Simulation summary

amorphous HfO₂ surface bearing 6.7 OH groups per nm², reaction HfCl4 → HfCl4* (between the inhibitors) at a full inhibitor layer of pinacolborane (bound by HBpin + H* → BC6H12O2* + H2; 3.3 per nm²), less one molecule per cell,, lateral cell area: 1.19 nm² by rev-vdW-DF2//r2SCAN+rVV10 (remark: not checked against measurements; one patch of a glass that a learned potential made) → reaction energy with the products still adsorbed, referenced to the separated reactants -1.43 eV
clean TiN(100), reaction Mo(cht)(CO)3 → C10H7MoO3* + H* (by C-H scission, on the surface's metal atoms; Mo(cht)(CO)3 = tricarbonyl(cycloheptatriene)molybdenum) at a full inhibitor layer of acetylacetone (enol) (bound by Hacac → C5H7O2* + ½ H2; 3.4 per nm²), 1.78 nm² supercell, gas pressure 10 Pa by transition-state theory on rev-vdW-DF2//r2SCAN+rVV10 (remark: not checked against measurements; from a constrained structure, not a true saddle; its electronic state is in doubt; the final products' energy is unknown; with estimated vibrations) → log10 of net reaction events per site per second at 150 °C, disregarding competing reactions -57.2, log10 of net reaction events per site per second at 250 °C, disregarding competing reactions -46.9, log10 of net reaction events per site per second at 350 °C, disregarding competing reactions -39.9
bare Ru(0001), tris(tert-butoxy)(hydroxy)silane adsorbed on a full inhibitor layer of butanethiol (bound by BuSH → C4H9S* + ½ H2; 5.7 per nm²), 1.57 nm² cell by transition-state theory on optB88-vdW//r2SCAN+rVV10 (remark: not checked against measurements; with estimated vibrations) → log10 of the molecular desorption rate constant in s⁻¹ at 150 °C 9.4, log10 of the molecular desorption rate constant in s⁻¹ at 250 °C 11.4, log10 of the molecular desorption rate constant in s⁻¹ at 350 °C 12.7
amorphous SiO₂ surface bearing 4.1 OH groups per nm², reaction [C4H12NSi]* + RuCpEt(CO)2 → [C4H12NSi]Ru(C5H5)Et(CO)* + CO (RuCpEt(CO)2 = dicarbonyl(cyclopentadienyl)(ethyl)ruthenium) at a full inhibitor layer of bis(dimethylamino)dimethylsilane (bound by SiMe2(NMe2)2 + H* → SiC4H12N* + C2H7N; 2.1 per nm²), lateral cell area: 1.45 nm² by ωB97M-V//r2SCAN+rVV10 (remark: not checked against measurements; from a constrained structure, not a true saddle; one patch of a glass that a learned potential made; the slab has a lower form) → transition-state level, with the zero of energy at the separated reactants 1.67 eV, activation energy from the adsorbed state 2.50 eV